First-principles data

[DFT-r2SCAN] Au2Al3Si5 (space group P21/m): heat of formation = -0.16 eV/atom